| Compound | Symmetry | Case | Functional | Remark | Result | lab value |
|---|---|---|---|---|---|---|
| C27H22N2O | P-1 | at 1 GPa | r²SCAN+D3(BJ) | - | harmonic average of the effective mass of holes over crystal directions 2.402 mₑ | - |
| 15R-ZnS | - | uniaxial strain ε = +0.75% along [0001] | vdW-DF-C09 | - | harmonic average of the effective mass of holes over crystal directions 0.433 mₑ | unstrained ZnS (wurtzite, P63mc): hole mass 0.6 m_e |
| trigonal Al3Ga2InAs6 | P3m1 | [11-20] axis strained by +1.6%, remaining dimensions unchanged | AK13 | - | harmonic average of the effective mass of holes over crystal directions 0.368 mₑ | - |
| CdPb4S3Se2 | I4/mmm | - | rev-vdW-DF2 | - | harmonic average of the effective mass of holes over crystal directions 0.295 mₑ | - |
| triclinic Mo2Ag2O7 | P-1 | - | r²SCAN+rVV10 | doubtful | harmonic average of the effective mass of holes over crystal directions 1.899 mₑ | - |
| triclinic C8H6I4 | P-1 | pressure: 6 GPa | rVV10 | - | harmonic average of the effective mass of holes over crystal directions 0.734 mₑ | - |
| orthorhombic HfYNO2 | I212121 | - | MS2 | - | harmonic average of the effective mass of holes over crystal directions 0.997 mₑ | - |
| trigonal ordered In0.5Ga0.5P | P3m1 | biaxially strained by +1.5% in the (0001) plane, cell otherwise fixed | AM05 | - | harmonic average of the effective mass of holes over crystal directions 0.164 mₑ | - |
| monoclinic CdClI | P21/m | uniaxial strain ε = +3.6% along [001] | GLLB-SC | doubtful | harmonic average of the effective mass of holes over crystal directions 0.734 mₑ | - |
| tetragonal Zn2Hg2SeTe3 | P-4m2 | - | r2SCAN meta-GGA | doubtful: the gap is so narrow that the bands may be inverted | harmonic average of the effective mass of holes over crystal directions 0.064 mₑ | - |
| C10H6Tl2F4N4 | C2/m | at 2 GPa | HSE06+D3(BJ) | doubtful | harmonic average of the effective mass of holes over crystal directions 2.222 mₑ | - |
| triclinic C16H8N2 | P-1 | pressure: 3 GPa | DFT-LDA | - | harmonic average of the effective mass of holes over crystal directions 2.064 mₑ | - |
| trigonal ordered PbSe0.8Te0.2 | P-3m1 | - | r2SCAN meta-GGA | - | harmonic average of the effective mass of holes over crystal directions 0.645 mₑ | - |
| Ruddlesden-Popper TiSr2O4 | I4/mmm | +1.5% shear, axes [110] and [001] | HSE06 hybrid DFT | doubtful | harmonic average of the effective mass of holes over crystal directions 1.448 mₑ | - |
| rhombohedral AlAgS2 | R3m | - | SCAN | - | harmonic average of the effective mass of holes over crystal directions 0.653 mₑ; median optical excitation energy 6.326 eV | - |
| AsSeI | C2/m | - | rVV10 | - | harmonic average of the effective mass of holes over crystal directions 0.677 mₑ; Hill-averaged shear modulus G_H 7.80 GPa; E_Hill 21.11 GPa; Poisson's ratio (Voigt–Reuss–Hill average) 0.353 | - |
| orthorhombic ordered In0.25Al0.75P | Amm2 | keeping the GaAl3P4 lattice | r2SCAN meta-GGA | - | harmonic average of the effective mass of holes over crystal directions 0.336 mₑ | - |
| triclinic C10H8Cl2CuI2N2 | P-1 | uniaxial strain ε = +1% along [100] | rVV10 | - | harmonic average of the effective mass of holes over crystal directions 1.893 mₑ; highest spin magnetic moment among all atomic sites 0.529 μ_B; strain energy 0.063 meV atom⁻¹; tension-positive uniaxial stress 0.119 GPa | - |
| triclinic Be2Si2P3As | P1 | P1 configuration, 58% heteroatomic pairs | MGGAC | - | harmonic average of the effective mass of holes over crystal directions 0.366 mₑ | - |
| trigonal PtRb2C6N6 | P-31m | keeping the K2PtC6N6 lattice | DFT (PBEsol) | doubtful | harmonic average of the effective mass of holes over crystal directions 3.854 mₑ | - |
| orthorhombic AlGa4InAs6 | Pmm2 | - | r²SCAN+D3(BJ) | - | harmonic average of the effective mass of holes over crystal directions 0.142 mₑ | - |
| PbBi2S4 | R-3m | - | GAM | - | harmonic average of the effective mass of holes over crystal directions 0.699 mₑ | - |
| CsRb3S2 | P-4m2 | - | LDA (VWN) | - | harmonic average of the effective mass of holes over crystal directions 2.033 mₑ | - |
| face-centered cubic Ar | - | - | MS2 | doubtful | harmonic average of the effective mass of holes over crystal directions 3.687 mₑ | - |